Simulation summary

Task: estimate the r²SCAN result for O3-LiMoO2.
Answer: heat of formation -2.00 eV/atom

Q: What does GGA-PBEsol give for YNiBi [I-4m2] (ε_biaxial = +2%, strain plane (001))?
A: The lattice parameter along the a axis is 4.609 Å and the lattice parameter c is 6.333 Å.

Q: What does SevenNet-l3i5 (machine-learned potential) give for Br substituting for I (site 1 of 2) in KScTl2I6 [R3] (1 of 18 replaced)?
A: The substitution energy is -0.57 eV.

Q: What does HSEsol give for Sr3InO [Pm-3m] (remark: doubtful: the cells may be in different spin or electronic states, so their differences needn't come from the stated change)?
A: The N(E) within ~0.4 eV of E_F is 0.562 states/eV per atom.

Task: estimate the GGA-PBEsol result for Cl substituting for Se (4-fold site) in Rh4InSe8 [I-4m2] (1 of 16 replaced).
Answer: substitution energy -0.40 eV

Task: estimate the r²SCAN result for Mg substituting for Ga (site 2 of 3) in Ga2AlSb3 [Pmm2] (x_Mg = 12.5%).
Answer: computed largest energy gap near the Fermi level 0.534 eV and computed HOMO-LUMO energy gap ΔE_HL 0.000 eV

Task: estimate the GGA-PBEsol result for a (100)-oriented CoCrAs2 surface [Pmn21] (10.4 Å slab).
Answer: surface energy 1.65 J m-2

Q: What does TPSS give for HfZr [P-6m2] (ε_biaxial = +3%, strain plane (0001))?
A: The N(E) within ~0.4 eV of E_F is 0.996 states/eV per atom.

Task: estimate the HSE result for a (100)-oriented Rh3Pt surface [I4/mmm] (5.7 Å slab).
Answer: computed energy gap 0.00 eV

Q: What does GGA-PBEsol give for a (100)-oriented ThOsSi3 surface [I4mm] (12.6 Å slab)?
A: The workfunction is 4.21 eV.

Task: estimate the r²SCAN result for a (100)-oriented LaCu2GaGe surface [P4/nmm] (8.4 Å slab).
Answer: N(E) within ~0.2 eV of E_F 0.714 states/eV per atom

Task: estimate the MS-B86bl result for a neutral Si antisite on the Ge site in SiGe [P4122] (silicon-rich, 64 atoms/cell) (remark: doubtful: it includes the strain energy of another functional's geometry).
Answer: defect formation enthalpy ΔH_f 0.02 eV

Task: estimate the SCAN+rVV10 result for a (100)-oriented Zn2TaN3 surface [Cmc21] (14.6 Å slab) (remark: doubtful: it includes the strain energy of another functional's geometry).
Answer: surface energy 1.29 J m-2

Q: What does DFT-LDA give for CeCoGeH [P4/nmm] (remark: doubtful: it includes the strain energy of another functional's geometry)?
A: The heat of formation is -0.67 eV/atom.

Task: estimate the GGA-PBEsol result for a (100)-oriented IrRh2Co4 surface [C2/m] (4.2 Å slab).
Answer: net spin moment 1.30 μB per atom

Task: estimate the r²SCAN result for the (10-10) surface of CoNi2Zn [R-3m] (5.1 Å film).
Answer: net spin moment 0.81 μB per atom

Task: estimate the PET-OMat-S (machine-learned potential) result for Nb2CrMn [Fm-3m].
Answer: heat of formation -0.04 eV/atom

Task: estimate the WC result for a neutral H interstitial in Ba2TiNbO6 [Fm-3m] (30-atom cell, from the pure elements) (remark: doubtful: it includes the strain energy of another functional's geometry).
Answer: defect formation enthalpy ΔH_f 1.56 eV

Task: estimate the r²SCAN+D3(BJ) result for Tl substituting for Ga in MgIn9Ga2 [P4/mmm] (1 of 4 replaced).
Answer: substitution energy -0.07 eV

Q: What does r²SCAN give for the (110) surface of Sc8C2N3 [C2/m] (5.5 Å film)?
A: The workfunction is 3.13 eV.

Task: estimate the HSE result for Mg5Zn4Al4 [P-1].
Answer: N(E) within ~0.4 eV of E_F 0.345 states/eV per atom

Task: estimate the BEEF-vdW result for a (001)-oriented pyrite LiO2 surface (9.6 Å slab).
Answer: workfunction 6.06 eV

Q: What does vdW-DF-cx give for Ti3V3Pt2 [R32]?
A: The heat of formation is -0.59 eV/atom.

Q: What does vdW-DF2 give for N substituting for S (site 3 of 5) in NbW3S5Te3 [P3m1] (1 of 15 replaced) (remark: doubtful)?
A: The N(E) within ~0.4 eV of E_F is 0.385 states/eV per atom.